Compound & Space group & System & experiment & Method & Remark & Result \\
\hline
In2SnS & I-42d & +4.5% biaxial strain in the (001) plane & - & MACE-MPA-0+D3(BJ) (machine-learned potential) & - & strain energy E$_s$ 18.63 meV per atom; avg. in-plane stress (+ = tension) 2.102 GPa \\
MnIrO4 & P2/m & +2% biaxial strain in the (100) plane & - & HSE06 & doubtful & calculated energy gap 0.00 eV \\
Rb2Cu2STe & Amm2 & -3% uniaxial strain along [010] & - & EV93 & - & calculated smallest valence-to-conduction band gap at the same k-point 1.747 eV \\
TiCo & Pm-3m & - & a = 2.996 Å (CsCl type (B2)) & PBEsol & not the ground state & lattice parameter a 2.938 Å; calculated density 6.991 g/cm³; mean NN distance 2.545 Å \\